{"formula": "Lu2SiO5", "sg": "I41/amd", "xc": "HSE06+BSE", "remark": "doubtful", "binding energy of the lowest direct exciton [eV]": 0.894, "energy of the lowest bright exciton [eV]": 4.102, "refractive index at 589 nm with excitons": 1.827, "measured": "Lu2SiO5 (C2/c): refractive index = 1.82 (mean index)"}
{"formula": "Y2SbSe", "sg": "P4/mmm", "xc": "hybrid DFT (HSE06)", "calculated band gap [eV]": 0.00}
{"formula": "Ba2Ag2In", "sg": "Immm", "xc": "DFT-LDA", "remark": "doubtful: it includes the strain energy of another functional's geometry", "formation energy [eV per atom]": -0.31}
{"formula": "Ca2Ir3Si", "sg": "R-3m", "xc": "hybrid DFT (HSE06)", "calculated band gap [eV]": 0.00}